DFT results

AlZr6Mg (space group Cmmm, orthorhombic), Cmmm atomic arrangement by DFT (r2SCAN) -> density 5.742 g/cm³, mean distance to the nearest neighbour 3.080 Å, lattice constant a 6.244 Å, lattice constant b 18.77 Å, lattice constant c 8.862 Å
Zn3Ni2Ti (space group P4/mmm, tetragonal) by DFT (r2SCAN) -> density 7.838 g/cm³, mean distance to the nearest neighbour 2.525 Å, lattice constant a 2.765 Å, lattice constant c 10.01 Å, mean distance from the Ti site to its 12 nearest neighbours 2.768 Å
PtRh5 (space group P-62m, hexagonal) by DFT (r2SCAN) (remark: doubtful: two programs disagree under PBEsol) -> density 13.99 g/cm³
Sr4PBr5 (space group C2/m, monoclinic) by DFT (r2SCAN) -> density 3.610 g/cm³, mean distance to the nearest neighbour 3.069 Å, lattice constant a 19.28 Å, lattice constant b 4.490 Å, lattice constant c 8.683 Å, β of the conventional cell 107.1 °